DFT results

BrClIRb (Cm); r2SCAN+rVV10; volume 36.3 Å³ per atom
Ca3In2N4 (calcium indium nitride) (C2/c); r2SCAN meta-GGA; static dielectric constant 29.4